Computed values

alpha-aluminum oxide (space group R-3c, rhombohedral), P substitutional on O (PO), C1 geometry, q = +1 by RPBE at r2SCAN's lattice -> P-O bond distance at the defect site 1.874 Å